DFT results

Sc4AgCu2Ga (R-3m), (10-10) surface, 6.7 Å film by vdW-DF2 → calculated bandgap 0.00 eV
BaPd2Sb2(100) slab (P4/nmm, tetragonal), d_slab = 9.4 Å by HSE12s → calculated bandgap 0.00 eV